First-principles data

Measurements on PbSb4Te7 (P-3m1) find a = 4.306, c = 24.017 Å (trigonal). PBE+D3(BJ) predicts that PbSb4Te7 (#164) has a theoretical density of 6.901 g/cm3, an average nearest-neighbor distance ⟨d_NN⟩ of 3.063 angstrom, a unit cell dimension a of 4.320 angstrom, a c lattice constant of 23.64 angstrom and a mean bond length between the Sb site and its 6 nearest neighbours of 3.084 angstrom.